Simulation summary

We ran PBEsol on r2SCAN+rVV10 geometries on a free-standing (-111) film of 6 cation layers cut from monoclinic (P21/c) ZrO2 (bare, doped with 1 La for Zr and 1 interstitial H per 44 Å² cell, dopants in the middle layers) (remark: not checked against measurements) and found that its E$_{sol}$ vs. La$_2$O$_3$ (hexagonal, consumed), H$_2$O (consumed) and ZrO$_2$ (monoclinic, released) is 0.672 eV per La and its absolute change on doping in the vacuum-level difference between the two faces is 0.54 eV.

When an isolated slab with 6 metal-atom layers built from bulk P21/c HfO$_2$ in the (001) orientation (2×1 cell, bare, doped with 2 La for Hf and 1 O vacancy per 53 Å² cell, dopants in the middle layers) is calculated with r2SCAN+rVV10 (remark: not checked against measurements; the doped film is only metastable), the La dissolution energy from hexagonal-phase La$_2$O$_3$, with monoclinic HfO$_2$ as by-product is 1.039 eV per La and the absolute change on doping in the vacuum-level difference between the two faces is 0.61 eV.

We ran r2SCAN+rVV10 on an unsupported (100) nanosheet comprising 6 cationic layers of orthorhombic Pca21-Hf$_{0.5}$Zr$_{0.5}$O$_2$ (polar axis c, Hf and Zr in alternate planes, 1×2 cell, bare, doped with 1 La for Hf and 1 interstitial H per 51 Å² cell, dopants in the outermost cation layer at the face with the lower vacuum level before doping) (remark: not checked against measurements; the doped film is only metastable) and found that its E$_{sol}$ vs. La$_2$O$_3$ (hexagonal, consumed), H$_2$O (consumed) and HfO$_2$ (monoclinic, released) is -2.046 eV per La and its change in vacuum level difference upon doping (initially higher-E$_{vac}$ face minus initially lower-E$_{vac}$ face) is 1.00 eV.